DFT results

Crystal & Space group & Theory & Frequency of the strongest IR mode [1/cm] & Integrated IR intensity (strongest peak) [km/mol] & Total infrared absorption intensity [km/mol] & Highest polar longitudinal optical phonon frequency [1/cm] \\
\hline
Ba4La2RuSbO12 & C2/m & r2SCAN and HSE06 & 545 & 3069 & 21798 & 714 \\
Ca2VN3 & C2/c & r2SCAN & 692 & 1650 & 8526 & 965 \\
CrGeSe$_3$ & R-3 & r2SCAN+rVV10 and HSE06 & 289 & 243 & 565 & 300 \\
Th2S3-type Ti2O3 & Pnma & r2SCAN+U and HSE06 & 428 & 1589 & 5074 & 694 \\
BaBiGaO4 & P21/m & r2SCAN & 550 & 810 & 4035 & 715 \\
K$_2$PdCl$_4$ & P4/mmm & r2SCAN+rVV10 and r2SCAN & 326 & 158 & 468 & 338 \\
Co$_3$VSe$_2$S$_2$ & Cmm2 & r2SCAN and HSE06 & 424 & 64.8 & 277 & 426 \\
B-type Pm$_2$O$_3$ & - & r2SCAN & 233 & 761 & 4362 & 601 \\
Sr$_2$ZnSbAs & Cmc2$_1$ & r2SCAN+rVV10 and r2SCAN & 153 & 247 & 1146 & 199 \\
BaAu2(SO4)4 & C2/m & r2SCAN & 858 & 5671 & 14364 & 1341 \\
Sc$_2$Ti$_4$O$_9$ & Cc & r2SCAN+U and HSE06 & 321 & 1342 & 17348 & 735 \\
Rb$_2$B$_{12}$H$_{12}$ & Fm-3 & r2SCAN & 2560 & 3908 & 4528 & 2576 \\
YSbO$_4$ & C2/c & r2SCAN & 531 & 763 & 4567 & 765 \\
LaTa$_3$O$_9$ & Pnma & r2SCAN & 578 & 3072 & 20231 & 906 \\
SrMn$_2$(P$_2$O$_7$)$_2$ & P-1 & r2SCAN+U and HSE06 & 933 & 2650 & 19263 & 1262 \\
alpha-B$_6$O & - & r2SCAN & 1042 & 1575 & 1925 & 1113 \\
Y$_2$ScVO$_6$ & R3 & r2SCAN+U and HSE06 & 417 & 3375 & 10453 & 704 \\
sodalite-type Li$_4$Ga$_3$Si$_3$O$_{12}$Cl & - & r2SCAN & 909 & 4410 & 12820 & 1012 \\
SrGa$_2$Te$_4$ & I422 & r2SCAN+rVV10 and r2SCAN & 183 & 579 & 1327 & 221 \\
Na$_2$PdO$_3$ & C2/m & r2SCAN & 490 & 656 & 2421 & 599 \\
RhBO3 & R-3c & r2SCAN & 1250 & 2575 & 3399 & 1330 \\
Ta$_2$VO$_6$ & C2/m & r2SCAN+U and HSE06 & 605 & 2655 & 8763 & 875 \\
ZnMnWO$_6$ & P4$_2$nm & r2SCAN+U and HSE06 & 564 & 4537 & 14738 & 870 \\
AgSeF$_5$ & Cc & r2SCAN & 390 & 548 & 2054 & 686 \\
MnGa$_4$O$_8$ & C2/m & r2SCAN+U and HSE06 & 549 & 2812 & 10343 & 807 \\
In2AsP & I-42d & r2SCAN+rVV10 and r2SCAN & 299 & 416 & 1295 & 334 \\
Ca$_5$CuO$_6$ & C2/m & r2SCAN and HSE06 & 271 & 2038 & 8215 & 610 \\
PtSe$_2$ & R-3m & r2SCAN+rVV10 and r2SCAN & 222 & 136 & 136 & 231 \\
Bi$_2$MnGaO$_6$ & P1 & r2SCAN+U and HSE06 & 307 & 1418 & 10076 & 682 \\
K2PdC2 & P-3m1 & r2SCAN & 313 & 155 & 434 & 515 \\
CsC$_4$O$_3$SF$_9$ & P2$_1$ & r2SCAN+rVV10 and r2SCAN & 1248 & 657 & 4369 & 1338 \\
BiIn$_2$S$_4$ & P4/nnc & r2SCAN+rVV10 and r2SCAN & 152 & 1113 & 2859 & 345 \\